ordered AlSb0.5As0.5 (P-4m2, No. 115), Na_i, atomically ordered alloy by DD-RSH-CAM -> nearest-neighbour Na–Al distance, charge state +1 2.77 angstrom